Calculated properties

## TiRu2Al2 (I4/mmm)
DFT-r2SCAN results
magnetization M: 0.0 μB per atom

## Lu2HfS5 (#63)
DFT-r2SCAN results
E_form: -2.1 eV per atom

## CuZnGaO2(SO4) (Cc), (130) surface
DFT-r2SCAN results
remark: may be polar
surface formation energy: 0.5 J m⁻²

## Pd3AlH (#127)
DFT-r2SCAN results
density: 9.49 g/cm3
energy above the convex hull of competing phases: -9 meV/atom
atomization energy per atom: 4.20 eV per atom
density of states at the Fermi energy: 0.12 per eV per atom